## amorphous multicomponent oxide with In, Ga and Zn cations in a mole ratio of 5:1:6, Zn atom (neighbours O at 1.99, 2.06 and 2.07 Å; H at 1.64 Å; nearest metal In at 2.90 Å; 1.64 Å from the defect) at an O vacancy with one H 2.7 Å away (charge -1; as H on metal; the missing O was bonded to 1 In, 1 Ga and 1 Zn; the metals nearest to the vacant site are Ga at 1.6 Å, Zn at 1.7 Å, In at 2.3 Å, Zn at 3.2 Å and Zn at 3.7 Å)
HSE06 on r2SCAN geometries results
remark: such values missed their lab check; a learned potential made the glass; it may ionize in a larger cell; metals trap two of the electrons, and in HSE06 such forms are almost never as stable as charge +1
quadrupole coupling C_Q of ⁶⁷Zn: -17.1 MHz
field-gradient asymmetry η: 0.61

## a-In-Zn-O (cation ratio In:Zn = 1:5), Zn atom (bonded to 5 O; to 4 O without the defect; 3.97 Å from the defect) at an O vacancy (charge +2; the missing O was bonded to 2 In and 2 Zn; nearest metals Zn at 2.3 Å, Zn at 2.4 Å, In at 2.4 Å, In at 2.7 Å and Zn at 2.9 Å)
HSE06 on r2SCAN geometries results
remark: such values missed their lab check; a learned potential made the glass
quadrupole coupling C_Q of ⁶⁷Zn: 30.4 MHz

## amorphous InGaZnO4, Zn atom (bonded to 4 O; 3.46 Å from the defect) at an O vacancy with one H 3.5 Å away (charge -1; as H on metal; the missing O was bonded to 3 In and 1 Ga; the metals nearest to the vacant site are In at 1.6 Å, In at 1.8 Å, In at 2.2 Å, Zn at 3.5 Å and Ga at 3.6 Å)
DFT-r2SCAN results
remark: such values missed their lab check; a learned potential made the glass; metals trap two of the electrons, and in HSE06 such forms are almost never as stable as charge +1
quadrupole coupling C_Q of ⁶⁷Zn: -14.2 MHz
field-gradient asymmetry η: 0.60

## amorphous Ga-Zn oxide (Ga:Zn = 1:2), Zn atom (bonded to 4 O; 3.56 Å from the defect) at an O vacancy holding two H (charge +2; as one H on metal and a hydroxyl; the missing O was bonded to 2 Ga and 1 Zn; nearest metals Ga at 1.9 Å, Ga at 1.9 Å, Ga at 2.9 Å, Zn at 3.0 Å and Zn at 3.3 Å)
HSE06 on r2SCAN geometries results
remark: such values missed their lab check; a learned potential made the glass
quadrupole coupling C_Q of ⁶⁷Zn: 26.8 MHz

## amorphous In-Ga-Zn oxide (In:Ga:Zn = 2:1:3), Zn atom (bonded to 4 O; 2.57 Å from the defect) at interstitial H (charge +1; as a hydroxyl; nearest metals Zn at 2.5 Å, Zn at 2.5 Å, Zn at 2.6 Å, In at 2.7 Å and In at 3.2 Å)
HSE06 on r2SCAN geometries results
remark: such values missed their lab check; a learned potential made the glass; includes a lasting rearrangement of the glass; the sign means little, as η is near 1
quadrupole coupling C_Q of ⁶⁷Zn: -23.7 MHz

## amorphous In-Zn oxide (In:Zn = 5:1), Zn atom (bonded to 4 O at 1.95 to 2.02 Å), defect-free, quenched sample 5
DFT-r2SCAN results
remark: such values missed their lab check; a learned potential made the glass
quadrupole coupling C_Q of ⁶⁷Zn: 26.2 MHz
field-gradient asymmetry η: 0.53

## a-Ga-Zn-O (cation ratio Ga:Zn = 1:5), Zn atom (bonded to 4 O; 2.43 Å from the defect) at interstitial H (charge +1; as a hydroxyl; nearest metals Zn at 2.4 Å, Ga at 2.5 Å, Zn at 2.6 Å, Zn at 2.6 Å and Zn at 2.8 Å)
LAK on r2SCAN geometries results
remark: such values missed their lab check; a learned potential made the glass; includes a lasting rearrangement of the glass
quadrupole coupling C_Q of ⁶⁷Zn: -23.6 MHz

## amorphous multicomponent oxide with In, Ga and Zn cations in a mole ratio of 1:1:2, Zn atom (bonded to 5 O; 3.55 Å from the defect) at an O vacancy (charge 0; the missing O was bonded to 2 In, 1 Ga and 1 Zn; nearest metals Ga at 1.6 Å, In at 1.9 Å, Zn at 2.3 Å, In at 2.7 Å and Ga at 3.0 Å)
LAK on r2SCAN geometries results
remark: such values missed their lab check; a learned potential made the glass; includes a lasting rearrangement of the glass
quadrupole coupling C_Q of ⁶⁷Zn: 17.4 MHz

## a-Ga-Zn-O (cation ratio Ga:Zn = 1:1), Zn atom (bonded to 4 O; to 3 O without the defect; 3.67 Å from the defect) at an O vacancy (charge 0; the missing O was bonded to 2 Ga and 1 Zn; nearest metals Ga at 1.5 Å, Ga at 1.7 Å, Ga at 3.5 Å, Ga at 3.6 Å and Zn at 3.6 Å)
HSE06 on r2SCAN geometries results
remark: such values missed their lab check; a learned potential made the glass; includes a lasting rearrangement of the glass
quadrupole coupling C_Q of ⁶⁷Zn: -26.0 MHz

## a-In-Zn-O (cation ratio In:Zn = 1:2), Zn atom (bonded to 5 O; to 4 O without the defect; 3.86 Å from the defect) at an O vacancy (charge 0; the missing O was bonded to 2 In and 2 Zn; nearest metals Zn at 1.5 Å, Zn at 1.6 Å, In at 2.3 Å, In at 2.6 Å and Zn at 2.9 Å)
DFT-r2SCAN results
remark: such values missed their lab check; a learned potential made the glass
quadrupole coupling C_Q of ⁶⁷Zn: -12.3 MHz
field-gradient asymmetry η: 0.62

## a-In-Zn-O (cation ratio In:Zn = 2:1), Zn atom (bonded to 5 O; 3.85 Å from the defect) at an O vacancy holding two H (charge +2; as one H on metal and a hydroxyl; the missing O was bonded to 4 In; nearest metals In at 1.9 Å, In at 2.0 Å, In at 2.4 Å, In at 2.6 Å and In at 3.3 Å)
LAK on r2SCAN geometries results
remark: such values missed their lab check; a learned potential made the glass; includes a lasting rearrangement of the glass
quadrupole coupling C_Q of ⁶⁷Zn: -15.7 MHz

## amorphous multicomponent oxide with In, Ga and Zn cations in a mole ratio of 1:1:4, Zn atom (bonded to 4 O; 3.35 Å from the defect) at interstitial H (charge -1; as a hydroxyl; nearest metals Zn at 2.3 Å, Zn at 2.7 Å, Zn at 2.7 Å, Ga at 2.8 Å and In at 2.8 Å)
HSE06 on r2SCAN geometries results
remark: such values missed their lab check; a learned potential made the glass; metals trap two of the electrons, and in HSE06 such forms are almost never as stable as charge +1; includes a lasting rearrangement of the glass
quadrupole coupling C_Q of ⁶⁷Zn: 26.0 MHz

## amorphous multicomponent oxide with In, Ga and Zn cations in a mole ratio of 3:2:1, Zn atom (bonded to 5 O at 1.98 to 2.22 Å), defect-free, quenched sample 6
DFT-r2SCAN results
remark: such values missed their lab check; a learned potential made the glass
quadrupole coupling C_Q of ⁶⁷Zn: -8.3 MHz
field-gradient asymmetry η: 0.34

## a-In-Zn-O (cation ratio In:Zn = 1:3), Zn atom (bonded to 4 O; 2.47 Å from the defect) at interstitial H (charge +1; as a hydroxyl; nearest metals Zn at 2.4 Å, Zn at 2.5 Å, Zn at 2.7 Å, In at 2.8 Å and Zn at 3.0 Å)
LAK on r2SCAN geometries results
remark: such values missed their lab check; a learned potential made the glass
quadrupole coupling C_Q of ⁶⁷Zn: 18.7 MHz

## a-Ga-Zn-O (cation ratio Ga:Zn = 2:1), Zn atom (neighbours O at 1.89, 1.91 and 1.92 Å; nearest metal Zn at 3.05 Å; 2.2 Å from the defect) at an O vacancy (charge +2; the missing O was bonded to 2 Ga and 1 Zn; nearest metals Zn at 2.2 Å, Ga at 2.7 Å, Ga at 3.3 Å, Ga at 3.5 Å and Zn at 3.5 Å)
HSE06 on r2SCAN geometries results
remark: such values missed their lab check; a learned potential made the glass
quadrupole coupling C_Q of ⁶⁷Zn: 47.9 MHz
field-gradient asymmetry η: 0.15

## amorphous multicomponent oxide with In, Ga and Zn cations in a mole ratio of 4:1:1, Zn atom (neighbours O at 1.95, 1.96, 1.97 and 2.00 Å; nearest metal In at 3.02 Å; 2.5 Å from the defect) at interstitial H (charge +1; as a hydroxyl; nearest metals Zn at 2.5 Å, In at 2.6 Å, In at 2.6 Å, In at 3.3 Å and Zn at 3.4 Å)
DFT-r2SCAN results
remark: such values missed their lab check; a learned potential made the glass
quadrupole coupling C_Q of ⁶⁷Zn: 14.6 MHz
field-gradient asymmetry η: 0.66

## amorphous multicomponent oxide with In, Ga and Zn cations in a mole ratio of 1:2:1, Zn atom (bonded to 5 O; 3.37 Å from the defect) at interstitial H (charge -1; as H on metal; nearest metals Ga at 1.6 Å, Zn at 2.2 Å, Zn at 2.6 Å, Ga at 3.1 Å and Ga at 3.2 Å)
DFT-r2SCAN results
remark: such values missed their lab check; a learned potential made the glass; usually not the lowest form at this charge; includes a lasting rearrangement of the glass
quadrupole coupling C_Q of ⁶⁷Zn: 23.9 MHz
field-gradient asymmetry η: 0.51

## amorphous multicomponent oxide with In, Ga and Zn cations in a mole ratio of 1:4:1, Zn atom (bonded to 4 O at 1.85 to 2.10 Å), defect-free, quenched sample 3
DFT-r2SCAN results
remark: such values missed their lab check; a learned potential made the glass
quadrupole coupling C_Q of ⁶⁷Zn: -34.1 MHz
field-gradient asymmetry η: 0.60

## a-Ga-Zn-O (cation ratio Ga:Zn = 5:1), Zn atom (bonded to 4 O; 3.36 Å from the defect) at interstitial H (charge +1; as a hydroxyl; nearest metals Ga at 2.4 Å, Ga at 2.4 Å, Ga at 2.8 Å, Ga at 3.0 Å and Ga at 3.1 Å)
HSE06 on r2SCAN geometries results
remark: such values missed their lab check; a learned potential made the glass
quadrupole coupling C_Q of ⁶⁷Zn: -17.1 MHz